[RPBE on rescaled PBEsol geometries] Cu (Fm-3m), adsorbed atomic Cl on the (100) surface, unreconstructed, with the step along [011], on the vicinal (9 -1 1) surface with terraces 11.4 Å wide, one Cl per 7.6 Å of step, with Cl at the step, bonded to 2 Cu of the step's edge and 2 Cu of the terrace (remark: not checked against measurements): ΔE vs. lowest-energy terrace site = -0.06 eV